Computed values

Ti2GeC MAX phase (P63/mmc), (10-10) surface, slab: large
functional: DFT (r2SCAN)
r2SCAN-calculated hydrogen adsorption energy ΔE_H: 0.07 eV
OH adsorption energy (r2SCAN): -1.119 eV
E_ads(H) − E_ads(OH) (r²SCAN): 1.19 eV

Ga3 Ge1 Zr4 (Pmm2, orthorhombic), (001) surface plane
functional: DFT (r2SCAN)
r2SCAN-calculated hydrogen adsorption energy ΔE_H: -0.47 eV
r2SCAN-calculated nitrogen adsorption energy ΔE_N: -1.15 eV
hydrogen adsorption energy minus nitrogen adsorption energy with the r2SCAN meta-GGA functional: 0.68 eV

Pd9 Si2 (Pnma, orthorhombic)
functional: DFT (r2SCAN)
r2SCAN-calculated hydrogen adsorption energy ΔE_H: -0.55 eV
r2SCAN-calculated sulfur adsorption energy ΔE_S: -1.997 eV
hydrogen adsorption energy minus sulfur adsorption energy with the r2SCAN meta-GGA functional: 1.45 eV

Y2Fe5Ni3B2 (P6mm), (0001) surface
functional: DFT (r2SCAN)
r2SCAN-calculated hydrogen adsorption energy ΔE_H: -0.96 eV
r2SCAN-calculated chlorine adsorption energy ΔE_Cl: -2.57 eV
hydrogen adsorption energy minus chlorine adsorption energy with the r2SCAN meta-GGA functional: 1.61 eV